Computed values

According to HISS, an O dangling bond (backed by two Hf) with added H near the interface of amorphous HfO2 on monolayer WSe2 (1.1 Å into the amorphous HfO2 from interface 1) (remark: one site in one model; shallow levels aren't counted; a lower structure may be missing) has a stable charge across the gap of monolayer WSe2 of 0.00 e.